Simulation summary

- Ni6FeO7 (R-3): r2SCAN+U mass density 6.63 g/cm^3, E_hull (compound itself excluded from the hull) 24 meV atom⁻¹
- KCd2MnO4(OH)4 (P-1): r²SCAN mass density 3.63 g/cm^3, crystal binding energy relative to isolated atoms 3.68 eV/atom
- Cu5Si2S (R-3m): r²SCAN mass density 5.88 g/cm^3, E_hull (compound itself excluded from the hull) 136 meV atom⁻¹, crystal binding energy relative to isolated atoms 4.04 eV/atom, electronic DOS g(EF) 0.29 per eV per atom
- olivine MnPO4: r²SCAN mass density 3.62 g/cm^3, E_hull (compound itself excluded from the hull) 14 meV atom⁻¹, crystal binding energy relative to isolated atoms 5.28 eV/atom [measured: density = 3.4 g/cm³ (purpurite)]
- GeBO3 (Cm): r²SCAN mass density 2.65 g/cm^3, E_hull (compound itself excluded from the hull) 94 meV atom⁻¹, crystal binding energy relative to isolated atoms 5.71 eV/atom
- MnAl2Sn (P4_2/mnm), nonmagnetic calculation: r²SCAN mass density 5.36 g/cm^3, crystal binding energy relative to isolated atoms 3.34 eV/atom
- Zr2WSe7 (P-3m1): r2SCAN+rVV10 mass density 6.10 g/cm^3, E_hull (compound itself excluded from the hull) 348 meV atom⁻¹, crystal binding energy relative to isolated atoms 4.73 eV/atom, electronic DOS g(EF) 0.47 per eV per atom
- ScAl3C3 (P63/mmc): r2SCAN+rVV10 mass density 3.34 g/cm^3, E_hull (compound itself excluded from the hull) -84 meV atom⁻¹, crystal binding energy relative to isolated atoms 6.02 eV/atom
- Cu2RhO2F (P2_1/m): r2SCAN+U mass density 6.32 g/cm^3, E_hull (compound itself excluded from the hull) 50 meV atom⁻¹
- Zn2Ga3Ge5 (C2): r²SCAN mass density 5.64 g/cm^3, E_hull (compound itself excluded from the hull) 79 meV atom⁻¹, crystal binding energy relative to isolated atoms 3.01 eV/atom, electronic DOS g(EF) 0.19 per eV per atom
- ZnAl2SnO6 (R3): r2SCAN+rVV10 mass density 5.66 g/cm^3, E_hull (compound itself excluded from the hull) 103 meV atom⁻¹, crystal binding energy relative to isolated atoms 5.52 eV/atom
- BaNiC (P-3m1): r²SCAN mass density 5.72 g/cm^3, E_hull (compound itself excluded from the hull) 78 meV atom⁻¹, crystal binding energy relative to isolated atoms 4.81 eV/atom, electronic DOS g(EF) 0.51 per eV per atom
- GaMo3N5 (R-3m): r²SCAN mass density 7.08 g/cm^3, E_hull (compound itself excluded from the hull) 298 meV atom⁻¹, crystal binding energy relative to isolated atoms 5.14 eV/atom, electronic DOS g(EF) 0.44 per eV per atom
- ScMg2Si2 (Cmmm): r²SCAN mass density 2.66 g/cm^3, E_hull (compound itself excluded from the hull) 93 meV atom⁻¹, crystal binding energy relative to isolated atoms 3.73 eV/atom, electronic DOS g(EF) 0.40 per eV per atom
- FeIn2Si (Cmcm): r²SCAN mass density 6.29 g/cm^3, E_hull (compound itself excluded from the hull) 291 meV atom⁻¹, crystal binding energy relative to isolated atoms 3.38 eV/atom, electronic DOS g(EF) 0.36 per eV per atom
- FeNi3GaGe3 (Pm): GGA-PBEsol mass density 8.29 g/cm^3, E_hull (compound itself excluded from the hull) 58 meV atom⁻¹, electronic DOS g(EF) 0.48 per eV per atom
- YSc2Fe4Ni2Si6 (I4/mmm): r²SCAN mass density 5.23 g/cm^3, E_hull (compound itself excluded from the hull) 35 meV atom⁻¹, crystal binding energy relative to isolated atoms 5.18 eV/atom, electronic DOS g(EF) 0.39 per eV per atom
- ZnCo2HfO6 (Pna2_1): r2SCAN+U mass density 7.42 g/cm^3
- FeCuAsI (C2/m): r2SCAN+rVV10 mass density 6.07 g/cm^3, E_hull (compound itself excluded from the hull) 195 meV atom⁻¹, crystal binding energy relative to isolated atoms 3.39 eV/atom, electronic DOS g(EF) 0.28 per eV per atom
- (ClO2F)(ClOF3) (Pnma): r2SCAN+rVV10 mass density 2.45 g/cm^3, E_hull (compound itself excluded from the hull) 19 meV atom⁻¹, crystal binding energy relative to isolated atoms 2.09 eV/atom
- Ag3O (P-3m1): r²SCAN mass density 9.44 g/cm^3, crystal binding energy relative to isolated atoms 2.86 eV/atom, electronic DOS g(EF) 0.523 per eV per atom
- CoGa6O (P2_1): r²SCAN mass density 6.29 g/cm^3, E_hull (compound itself excluded from the hull) 70 meV atom⁻¹, crystal binding energy relative to isolated atoms 3.54 eV/atom, electronic DOS g(EF) 0.28 per eV per atom
- Ba2Al2Se5 (C2/c): r²SCAN mass density 4.31 g/cm^3, E_hull (compound itself excluded from the hull) 32 meV atom⁻¹, crystal binding energy relative to isolated atoms 4.35 eV/atom
- V2CoH6 (Immm): r²SCAN mass density 4.90 g/cm^3, E_hull (compound itself excluded from the hull) 53 meV atom⁻¹, crystal binding energy relative to isolated atoms 3.26 eV/atom, electronic DOS g(EF) 0.24 per eV per atom